Computed values

compound, system, theory, remark, result
bare Ni(111), "ordered monolayer of the thiol C6H6S (R-SH → RS* + ½ H2, R = phenyl), 4.81 molecules per nm², 2 per cell", optB88-vdW on rev-vdW-DF2 geometries, this kind of calculation missed its lab check; such changes were mostly too negative; noisy by about 0.05 eV, work function shift relative to the uncoated surface -1.88 eV
bare rutile TiO2(110), "ordered monolayer of the thiol C10H5F17S (R-SH → RS* + H*, R = 1H,1H,2H,2H-perfluorodecyl, H* on a surface anion), 3.49 molecules per nm², 2 per cell", rev-vdW-DF2, "this kind of calculation missed its lab check; sensitive to the slab's thickness; such changes were mostly too negative; protons moved, so the layer isn't quite the equation's product", WF shift vs. uncoated substrate (flat-band vacuum-level step) 0.18 eV
(111) face of bare silver, "ordered monolayer of the phosphonic acid C10H6F17O3P (R-PO(OH)2 → RPO3* + H2, R = 1H,1H,2H,2H-perfluorodecyl), grafting density 2.78 molecules/nm², 1 per simulation cell", BEEF-vdW on rev-vdW-DF2 geometries, this kind of calculation missed its lab check; such changes were mostly too negative, work function shift relative to the uncoated surface 2.21 eV
bare wurtzite ZnO(10-10), "ordered monolayer of the alcohol C4H10O (R-OH → RO* + H*, R = butyl, H* on a surface anion), grafting density 3.98 molecules/nm², 2 per simulation cell", rev-vdW-DF2, "this kind of calculation missed its lab check; such changes were mostly too negative; protons moved, so the layer isn't quite the equation's product", WF shift vs. uncoated substrate (flat-band vacuum-level step) -0.98 eV
bare RuAl(110), "ordered monolayer of the thiol C4H10S (R-SH → RS* + ½ H2, R = butyl), 3.99 molecules per nm², 1 per cell", optB88-vdW on rev-vdW-DF2 geometries, this kind of calculation missed its lab check; r2SCAN+rVV10's magnetism here may be an artefact; such changes were mostly too negative; noisy by about 0.05 eV, work function shift relative to the uncoated surface -1.20 eV
pristine (110) surface of rutile SnO₂, "ordered monolayer of the sulfonic acid C12H26O3S (R-SO3H → RSO3* + H*, R = dodecyl, H* on a surface anion), grafting density 2.33 molecules/nm², 1 per simulation cell", rev-vdW-DF2, this kind of calculation missed its lab check; sensitive to the slab's thickness; such changes were mostly too negative, WF shift vs. uncoated substrate (flat-band vacuum-level step) -1.22 eV
adsorbate-free ZrN(100), "ordered monolayer of the carboxylic acid C5H10O2 (R-COOH → RCOO* + ½ H2, R = butyl), grafting density 3.82 molecules/nm², 2 per simulation cell", rev-vdW-DF2, this kind of calculation missed its lab check; such changes were mostly too negative, work function shift relative to the uncoated surface 0.16 eV
(111) face of bare rhodium, "ordered monolayer of the alkyne C20H38 (R-C≡CH → RCC* + ½ H2, R = octadecyl), grafting density 5.36 molecules/nm², 1 per simulation cell", BEEF-vdW on rev-vdW-DF2 geometries, this kind of calculation missed its lab check; such changes were mostly too negative, work function shift relative to the uncoated surface -1.39 eV